First-principles data

Task: estimate the LAK on r²SCAN geometries result for an O atom (bonded to 1 In, 1 Ga and 1 Zn; 3.41 Å from the defect) at interstitial H (charge -1; as a hydroxyl; nearest metals Zn at 2.4 Å, Zn at 2.5 Å, Ga at 2.5 Å, Zn at 2.9 Å and Zn at 3.1 Å) in a-InGaZnO4 model prepared by cooling at 270 K/ps (remark: such values missed their lab check; a learned potential made the glass; metals trap two of the electrons, and in HSE06 such forms are almost never as stable as charge +1).
Answer: electric quadrupole coupling constant C_Q of the O-17 nucleus 4.20 MHz